Computed values

crystal & symmetry & method & remark & energy of mixing from K and Ba in the Im-3m structure [meV/atom] \\
\hline
KBa3 & Fm-3m & LDA (VWN) & doubtful: it includes the strain energy of another functional's geometry & 127.3 \\